First-principles data

bare TiN(100) slab, TiCl4 adsorbed on a full inhibitor layer of bis(dimethylamino)dimethylsilane (bound by SiMe2(NMe2)2 → SiC4H12N* + C2H6N*; 1.1 per nm²), less one molecule per cell,, in-plane cell area 1.78 nm², pressure of the gas 10 Pa; transition-state theory on r2SCAN+rVV10 (remark: not checked against measurements; its electronic state is in doubt; with estimated vibrations); log10 of the equilibrium fractional coverage by the intact molecule, ignoring reactions (250 °C): 0.0
bare W(110) surface, tetrakis(tert-butoxo)hafnium adsorbed on a full inhibitor layer of bis(dimethylamino)dimethylsilane (bound by SiMe2(NMe2)2 → SiC4H12N* + C2H6N*; 1.3 per nm²), less one molecule per cell,, in-plane cell area 1.48 nm², pressure of the gas 10 Pa; transition-state theory on r2SCAN+rVV10 (remark: not checked against measurements; crowded by its periodic images; with estimated vibrations); log10 of the equilibrium fractional coverage by the intact molecule, ignoring reactions (250 °C): -7.4
amorphous Si3N4, surface groups: 4.3 NH2/nm² + 4.3 NH/nm², bis(ethylcyclopentadienyl)ruthenium adsorbed on a full inhibitor layer of benzotriazole (bound by benzotriazole + NH2* → C6H4N3* + NH3; 3.4 per nm²), in-plane cell area 1.16 nm², pressure of the gas 10 Pa; transition-state theory on rev-vdW-DF2//r2SCAN+rVV10 (remark: not checked against measurements; one patch of a glass that a learned potential made; the slab has a lower form; with estimated vibrations); log10 of the equilibrium fractional coverage by the intact molecule, ignoring reactions (250 °C): -9.2
amorphous HfO2 with 6.7 OH/nm², benzotriazole adsorbed, in-plane cell area 1.19 nm², pressure of the gas 10 Pa; transition-state theory on ωB97M-V//r2SCAN+rVV10 (remark: not checked against measurements; one patch of a glass that a learned potential made); log10 of the equilibrium fractional coverage by the intact molecule, ignoring reactions (250 °C): -0.1
amorphous Al2O3 with 7.2 OH/nm², H2 adsorbed on a full inhibitor layer of 1,2,4-triazole (bound by triazole + OH* → C2H2N3* + H2O; 2.7 per nm²), in-plane cell area 1.11 nm², pressure of the gas 10 Pa; transition-state theory on r2SCAN+rVV10 (remark: this method missed its lab check on layers' densities and losses; one patch of a glass that a learned potential made; the slab has a lower form); log10 of the equilibrium fractional coverage by the intact molecule, ignoring reactions (250 °C): -9.1
amorphous SiO2 with 4.1 OH/nm², Mo(C6H6)2 adsorbed on a full inhibitor layer of bis(dimethylamino)dimethylsilane (bound by SiMe2(NMe2)2 + H* → SiC4H12N* + C2H7N; 2.1 per nm²), less one molecule per cell,, in-plane cell area 1.45 nm², pressure of the gas 10 Pa; transition-state theory on rev-vdW-DF2//r2SCAN+rVV10 (remark: not checked against measurements; a structure isn't fully relaxed; one patch of a glass that a learned potential made; the reference layer relaxed to a lower form; the slab has a lower form; with estimated vibrations); log10 of the equilibrium fractional coverage by the intact molecule, ignoring reactions (250 °C): -7.1
bare Mo(110), bis(acetylacetonato)dioxomolybdenum adsorbed on a full inhibitor layer of butanethiol (bound by BuSH → C4H9S* + ½ H2; 5.9 per nm²), 1.54 nm² cell, gas at 10 Pa; transition-state theory on rev-vdW-DF2//r2SCAN+rVV10 (remark: not checked against measurements; with estimated vibrations); log10 of the equilibrium fractional coverage by the intact molecule, ignoring reactions (250 °C): -8.9
bare Cu(111) surface, tricarbonyl(trimethylenemethane)ruthenium adsorbed on a full inhibitor layer of butanethiol (bound by BuSH → C4H9S* + ½ H2; 6.1 per nm²), less one molecule per cell,, in-plane cell area 1.48 nm², pressure of the gas 10 Pa; transition-state theory on r2SCAN+rVV10 (remark: not checked against measurements; with estimated vibrations); log10 of the equilibrium fractional coverage by the intact molecule, ignoring reactions (250 °C): -9.1
bare Ru(0001) surface, methoxo(methyl)bis(methylcyclopentadienyl)hafnium adsorbed on a full inhibitor layer of ethanol (bound by EtOH → C2H5O* + ½ H2; 5.7 per nm²), less one molecule per cell,, in-plane cell area 1.57 nm², pressure of the gas 10 Pa; transition-state theory on rev-vdW-DF2//r2SCAN+rVV10 (remark: not checked against measurements; with estimated vibrations); log10 of the equilibrium fractional coverage by the intact molecule, ignoring reactions (250 °C): -10.3
OH-covered wurtzite CoO(0001) (5.7 bridging OH/nm²) as a model for the native oxide on Co, H2 adsorbed on a full inhibitor layer of aniline (bound by aniline + OH* → C6H6N* + H2O; 3.6 per nm²), in-plane cell area 1.40 nm², pressure of the gas 10 Pa; transition-state theory on rev-vdW-DF2//r2SCAN+rVV10 (remark: r2SCAN+rVV10 missed its lab check on layers' densities and losses; includes a rearrangement of the surface; the reference surface relaxed to a lower form; this method nearly closes the oxide's gap); log10 of the equilibrium fractional coverage by the intact molecule, ignoring reactions (250 °C): -7.1
amorphous Ta2O5 with 4.7 OH per nm², H2O adsorbed on a full inhibitor layer of (dimethylamino)trimethylsilane (bound by SiMe3(NMe2) + H* → SiC3H9* + C2H7N; 3.9 per nm²), 1.27 nm² cell, gas at 10 Pa; transition-state theory on rev-vdW-DF2//r2SCAN+rVV10 (remark: r2SCAN+rVV10 missed its lab check on layers' densities and losses; one patch of a glass that a learned potential made; the slab has a lower form); log10 of the equilibrium fractional coverage by the intact molecule, ignoring reactions (250 °C): -6.4
4H-SiC(0001), with one H on each top Si atom, tetrakis(dimethylamido)hafnium adsorbed, 0.98 nm² cell, gas at 10 Pa; transition-state theory on rev-vdW-DF2//r2SCAN+rVV10 (remark: not checked against measurements; on the hexagonally stacked one of this polytype's two terraces); log10 of the equilibrium fractional coverage by the intact molecule, ignoring reactions (250 °C): -10.6
amorphous TiO2 with 4.1 OH/nm², HfI4 adsorbed, in-plane cell area 1.46 nm², pressure of the gas 10 Pa; transition-state theory on rev-vdW-DF2//r2SCAN+rVV10 (remark: not checked against measurements; one patch of a glass that a learned potential made); log10 of the equilibrium fractional coverage by the intact molecule, ignoring reactions (250 °C): 0.0